* ReTiCa2O6 (#14): r²SCAN largest local moment 1.26 μB, saturation magnetic polarisation Js 0.00 T, FM stabilisation energy against the most favourable competing order -103 meV per magnetic atom
* Fe2Bi2O5 (#143): r2SCAN+U+rVV10 largest local moment 3.95 μB, saturation magnetic polarisation Js 0.00 T, FM stabilisation energy against the most favourable competing order -116 meV per magnetic atom
* Fe2Cu4O5 (#5): HSE largest local moment 3.67 μB, saturation magnetic polarisation Js 0.00 T, FM stabilisation energy against the most favourable competing order -280 meV per magnetic atom
* Ni10Co13B6 (#225): GGA-PBEsol largest local moment 1.51 μB, saturation magnetic polarisation Js 0.76 T, absolute DOS spin polarization at EF 62 %, FM stabilisation energy against the most favourable competing order 28 meV per magnetic atom
* ZnFeZr2 (#225): GGA-PBEsol largest local moment 0.93 μB, saturation magnetic polarisation Js 0.08 T, absolute DOS spin polarization at EF 24 %, FM stabilisation energy against the most favourable competing order 6 meV per magnetic atom
* Sr5O3 (#63): r²SCAN largest local moment 0.08 μB, saturation magnetic polarisation Js 0.00 T, absolute DOS spin polarization at EF 15 %, FM stabilisation energy against the most favourable competing order 59 meV per magnetic atom
* FeBa2N2 (#139): r²SCAN (remark: the magnetic order is undecided) largest local moment 1.96 μB, saturation magnetic polarisation Js 0.00 T, absolute DOS spin polarization at EF 0.00 %, FM stabilisation energy against the most favourable competing order -2.4 meV per magnetic atom
* RuKO3 (#148): r²SCAN largest local moment 1.37 μB, saturation magnetic polarisation Js 0.00 T, FM stabilisation energy against the most favourable competing order -262 meV per magnetic atom
* LaTi4Pd2 (Pmmn): r²SCAN largest local moment 0.76 μB, saturation magnetic polarisation Js 0.00 T, absolute DOS spin polarization at EF 0.00 %
* Mn2TiGeC (#63): r²SCAN largest local moment 2.71 μB, saturation magnetic polarisation Js 1.01 T, absolute DOS spin polarization at EF 8 %, FM stabilisation energy against the most favourable competing order 6 meV per magnetic atom
* Co6Mg2C (#225): r²SCAN largest local moment 1.30 μB, saturation magnetic polarisation Js 0.82 T, absolute DOS spin polarization at EF 7 %, FM stabilisation energy against the most favourable competing order 5 meV per magnetic atom
* La3B2 (#162): r²SCAN (remark: the magnetic order is undecided) largest local moment 0.06 μB, saturation magnetic polarisation Js 0.01 T, absolute DOS spin polarization at EF 4 %